Crystal  Space group  System  Theory  Remark  Result
α-cristobalite SiO₂(101) surface with 4.9 single silanol groups per nm²  -  band of the O-H stretch of weakly hydrogen-bonded OH bonded to Si (the lower in wavenumber of 2 such; 2 modes per cell) at the reacting site before the step O-H* + MoCl5 → O-MoCl4* + HCl, 1.6 nm² cell  DFT (PBEsol)  such values missed their lab check in r2SCAN+rVV10  intensity-weighted centroid of the harmonic frequencies 3492 cm^-1
the reaction Zn(C2H5)2* → Zn(C2H5)* + C2H5* on Ru(0001) precovered with 3.1 Me-amd per nm²  -  1.59 nm² cell, Me-amd: N,N'-dimethylacetamidinate  r²SCAN+rVV10//rev-vdW-DF2  the same calculation in rev-vdW-DF2 missed its lab check on clean surfaces' barriers; the top lies below the separated reactants or products  Ea from the adsorbed reactant -0.01 eV
Al(dmap)(CH3)2 adsorbed on Al-terminated NiAl(100)  -  dmap: 1-dimethylamino-2-propoxide  r²SCAN+rVV10//rev-vdW-DF2  the same calculation in rev-vdW-DF2 missed its lab check on binding energies; some starts fell apart, so it may be short-lived  free energy of adsorption with harmonic vibrational contributions at 200 °C and 10 Pa -0.92 eV; free energy of adsorption with harmonic vibrational contributions at 300 °C and 10 Pa -0.61 eV; free energy of adsorption with harmonic vibrational contributions at 400 °C and 10 Pa -0.30 eV
clean hexagonal La₂O₃(0001)  -  surface O atom (bonded to H and 3 La; 0.5 Å above the adsorbate-free surface's top heavy atom) beside reacted HF (split into F (on La) and H (on O)), coverage 0.83 per nm²  PBEsol ΔSCF on r²SCAN+rVV10 geometries  its lab check passed, but had no case like this; the substrate's O line converged slowly; other products may be lower; a little less sure, as it converged slowly  binding energy offset of the oxygen 1s photoemission peak from the substrate's own peak 2.48 eV
MgO  Fm-3m  Ag on Mg's site, charge 0, spin 1/2, about D4h symmetry, nucleus: O with 5 Mg at 2.09 to 2.13 Å and 1 Ag at 2.14 Å, 2.14 Å from the atom with the most spin, mean of 2 alike  hybrid DFT (HSE06)  -  ¹⁷O Fermi contact term -55.3 MHz; anisotropic ¹⁷O hyperfine coupling constant b (A∥ = a + 2b) -26.4 MHz; ¹⁷O NQCC -3.95 MHz; asymmetry parameter η 0.00; spin density integrated over the atom's Voronoi cell 0.153 electrons; s contribution to the site's PAW-sphere spin magnetisation 0.008 electrons
SiH₂Cl₂* → SiHCl₂* + H* step on a CoSi(100) slab with Co/Si termination and 2.6 acac per nm² already adsorbed  -  1.56 nm² cell, acac: acetylacetonate  r²SCAN+rVV10//rev-vdW-DF2  the same calculation in rev-vdW-DF2 missed its lab check on clean surfaces' barriers; the slab's lower magnetic state isn't used  reverse reaction barrier with respect to separately adsorbed products 0.84 eV
an SnS-type monolayer of SnSiSSe (Si and S above, Sn and Se below)  -  uniform polarization reversal at fixed lattice, s is the path length over all atoms  r²SCAN+rVV10  not checked against measurements; the gap closes away from the polar form, so it's sensitive to the k-mesh  ΔE(s = 0 → 0.29 Å) 159.7 meV per 4-atom cell; ΔE(s = 0 → 0.61 Å) 296.3 meV per 4-atom cell; ΔE(s = 0 → 0.91 Å) 256.8 meV per 4-atom cell; ΔE(s = 0 → 1.22 Å) 420.4 meV per 4-atom cell; ΔE(s = 0 → 1.58 Å) 635.0 meV per 4-atom cell; ΔE(s = 0 → 1.94 Å) 911.4 meV per 4-atom cell
4H-SiC  P6₃mc  point defect Be_C, 4H polytype, charge +1, spin 3/2, on the quasi-cubic site of C, about C3v symmetry, nucleus: C with 4 Si at 1.87 to 1.89 Å, 3.12 Å from the atom with the most spin, mean of 6 alike  r²SCAN on HSE06 geometries  this charge is never the stable one; in a test radical the isotropic part was over 25% off the all-electron value  ¹³C isotropic hyperfine parameter a_iso 7.59 MHz; ¹³C anisotropic hyperfine parameter b (A∥ = a + 2b) 2.53 MHz
bare monoclinic ZrO2(-111)  -  surface Zr atom (bonded to 6 O, and to C of the adsorbate; 0.7 Å below the adsorbate-free surface's top heavy atom; one of 2 alike) beside the adsorbed product of the step ZnEt* → Zn* + Et* (earlier: ZnEt2 dissociates at its bond to Et), coverage 0.75 per nm²  r²SCAN+rVV10  the product may have lower forms  shortest Zr–O bond 2.14 Å; largest bonded Zr–O distance 2.36 Å; bond length between surface Zr and adsorbate C 2.27 Å
interstitial H near the interface of orthorhombic HfO2(100) on amorphous SiO2  -  3.5 Å into the orthorhombic HfO2 from interface 1, bonded to 1 O at charge +1, bonded to 3 Hf at charge -1, Fermi level at the VBM of orthorhombic HfO2, against H2 molecules  hybrid DFT (HSE06)  one site in one model; not checked against measurements  formation energy (q = +1) -2.66 eV; formation energy (q = -1) 5.28 eV
antipolar orthorhombic Pbca ZrO₂ with an yttrium cation fraction of 12.5% and a compensating oxygen-vacancy concentration of 3.12% of O sites  -  clamped to the polar phase's (001) plane at 0% biaxial strain, in its own lowest orientation, one quasi-random Zr28Y4O62 cell  DFT (r2SCAN)  not checked against measurements; a more distorted form of the stress-free polar phase is lower  relative energy with respect to the ferroelectric Pca2_1 film -14.0 meV per formula unit
hydroxylated anatase TiO₂(001), OH_t density = 4.7 nm⁻² (t = terminal)  -  reaction OH* + HCOOH → O2CH* + H2O (surface group's replacement), 1.28 nm² cell  rev-vdW-DF2//r²SCAN+rVV10  not checked against measurements; a higher saddle may lie on the way; the saddle covers only a later part of the step  activation barrier relative to the adsorbed state 0.37 eV; relative energy of the transition state (zero = separated reactants) -0.43 eV; effective energy barrier including the desorption step (largest climb from any state to any later state) 0.90 eV
C-type Y₂O₃  -  N_O–V_Y center, charge -3, spin 1/2, on the Y site with 6 O at a mean 2.28 Å, about C1 symmetry, nucleus: Y with 1 N at 2.23 Å and 5 O at 2.23 to 2.43 Å, 2.23 Å from the atom with the most spin  hybrid DFT (HSE06)  -  spin density integrated over the atom's Voronoi cell 0.001 electrons; s contribution to the site's PAW-sphere spin magnetisation -0.002 electrons; integrated p spin density inside the atomic PAW sphere -0.001 electrons; atomic d spin population ρd (PAW sphere) -0.001 electrons; Nf↑ − Nf↓ in the atom's PAW sphere 0.003 electrons
gas-phase reaction CoCp(CO)2 + SiF(OSiH3)3 → CoF(CO)2 + Si(OSiH3)3(cyclo[CHCHCHCHCH])  -  second reactant: a molecular model of a fluoride; surface modeled: silica  transition-state theory with Eckart tunneling on PW6B95-D3(BJ)//ωB97X-D3(BJ)  not checked against measurements; another of the model's groups binds in the highest saddle, which may lie too low; needs a change of spin, so may be far slower; another path, which needs no crossing of spins, may set the rate  log10 of the high-pressure rate constant k∞ (cm³ molecule⁻¹ s⁻¹) on the triplet potential energy surface at T = 100 °C -38.8; log10 of the high-pressure rate constant k∞ (cm³ molecule⁻¹ s⁻¹) on the triplet potential energy surface at T = 200 °C -33.4; log10 of the high-pressure rate constant k∞ (cm³ molecule⁻¹ s⁻¹) on the triplet potential energy surface at T = 300 °C -30.3; log10 of the high-pressure rate constant k∞ (cm³ molecule⁻¹ s⁻¹) on the triplet potential energy surface at T = 400 °C -28.1
otherwise H-covered Si(111)  -  band of the rock of GeH3 bonded to Si (mixed with the motion of the slab's own bonds; 4 modes per cell) at the reacting site after the step Ge2H6(g) → GeH3* + GeH3* (at two neighbouring top atoms (bare Si and bare Si)), 1.2 nm² cell  r²SCAN+rVV10  the product may have lower forms; less sure, as it couples to atoms that were held  intensity-weighted centroid of the harmonic frequencies 472 cm^-1; vibrational wavenumber in the harmonic approximation with hydrogen exchanged for deuterium 397 cm^-1
a-HfO₂ with OH coverage of 6.7 nm⁻²  -  Se atom (bonded to 2 H, and to Hf of the surface) of intact adsorbed H2Se, coverage 0.84 per nm²  HSE06 ΔSCF on r²SCAN+rVV10 geometries  not checked against measurements; one small patch, and a learned potential made the glass  ΔBE(Se 3d5/2) vs. gas-phase H₂Se (reference Se bonded to 2 H) -1.40 eV
the aqueous cleavage of the In-O bond of In(OH)F(H2O)-OIn(OH)2(H2O) (a cluster model of In2O3) by HF with H3O⁺  -  3 further explicit waters, etchant at 1 mol/L, its parts already together, a path on which the metal first binds the new group  r²SCAN-D4/SMD//B3LYP-D4  this method missed its lab check; a structure keeps a stray imaginary mode; the metal has fewer neighbors than in many solids, so may react far more easily than its film; the metal may hold too few waters; ωB97M-V's barriers on metals are below measured ones; forms with a further bridge, which can be much lower, were left out  Gibbs energy of activation at 25 °C taken as the largest increase from the reactants or any preceding minimum 49.8 kJ mol⁻¹; log10 of the Eyring rate constant per bond (s⁻¹) at 25 °C and 1 M preassociated etchant 4.1
Ga adatom on a free-standing 1T-PtSe₂ monolayer with a nearest-neighbour Se divacancy across the layer, one vacancy in the top and one in the bottom face  -  -  rev-vdW-DF2 on r²SCAN+rVV10 geometries  the same calculation in r2SCAN+rVV10 missed its lab check; may not be converged  depth of the deepest binding site below the free-atom energy (positive if bound) 3.63 eV; transition-state energy for penetration relative to the free atom -2.73 eV; energy at the most stable site relative to an adatom on the pristine sheet -1.91 eV; relative energy of the pass-through transition state (zero: adatom on pristine sheet) -1.01 eV
gas-phase ligand exchange between MoO₂(CH₃)Cl and Al(CH₃)₃ to form MoO₂(CH₃)₂ and Al(CH₃)₂Cl  -  -  transition-state theory with Eckart tunneling on ωB97M-V//ωB97X-D3(BJ)  not checked against measurements; part of the path wasn't followed, so the barrier may be higher; overstated, as the saddle lies below the reactants  decadic logarithm of the fraction of reactive collisions in the infinite-pressure limit at 100 °C -0.2; decadic logarithm of the fraction of reactive collisions in the infinite-pressure limit at 200 °C -1.1; decadic logarithm of the fraction of reactive collisions in the infinite-pressure limit at 300 °C -1.9; decadic logarithm of the fraction of reactive collisions in the infinite-pressure limit at 400 °C -2.4
an α-In2Se3-type monolayer of GaInTe3 (Te-Ga-Te-In-Te from the bottom)  -  the polar form is the one with its fourfold metal below, in the reversed form with its fourfold metal above, on the polar form's lattice  DFT-LDA  not checked against measurements; the gap closes away from the polar form, so it's sensitive to the k-mesh; the reversed form is unstable  ΔE_tot w.r.t. the polar polymorph 297.80 meV per 5-atom cell
non-crystalline In-Zn oxide of metal composition In:Zn = 1:2  -  H on metal at an O vacancy holding one H (charge +1)  LAK on r²SCAN geometries  such values missed their lab check, which had only other elements; a learned potential made the glass; some sites include a lasting rearrangement of the glass  ²H quadrupole coupling e²qQ/h (C_Q), average magnitude over 21 sites 0.049 MHz; smallest ²H NMR quadrupolar coupling magnitude C_Q in a set of 21 sites 0.029 MHz; max. absolute ²H QCC (C_Q, 21 sites) 0.066 MHz; SD (1σ) of abs(C_Q) for ²H over 21 sites 0.010 MHz; mean absolute value of C_Q(H-2) over the 4 sites bonded to 1 In plus 1 Zn 0.048 MHz; mean absolute value of C_Q(H-2) over the 4 sites bonded to 1 In plus 2 Zn 0.042 MHz
freestanding (001)-oriented film of SnO₂ in the α-PbO₂ structure (Pbcn, 2 cation layers thick)  -  indexed on a 4.7 × 5.7 × 5.2 Å cell, bare  r²SCAN+rVV10  not checked against measurements; the film left that phase as it relaxed, and what it became depends on the search; the k-mesh can miss a band edge  average ionization potential of the two surfaces 7.63 eV; mean electron affinity of the two faces 6.16 eV; theoretical E_gap (counting any surface states) 1.48 eV
product complex of the gas-phase protolysis Ir(hfac)(CO)2 + HCl → IrCl(CO)2 + Hhfac  -  singlet; Hhfac: hexafluoroacetylacetone (enol), hfac: hexafluoroacetylacetonate  PW6B95-D3(BJ)//ωB97X-D3(BJ)  not checked against measurements  enthalpy at 298 K with respect to the infinitely separated reactants -3.6 kJ mol⁻¹
CoCl₂(10-14) with one added CoCl₂ unit  -  reaction Co(OCH3)* + Cl* + CH3OH(g) → Co(OCH3)2* + HCl(g) at the added Co atom (originally bonded to 4 Cl), 1.49 nm² cell  HSE06-D3(BJ)//r²SCAN+rVV10  not checked against measurements  reaction energy ΔE for taking up the ligand 0.47 eV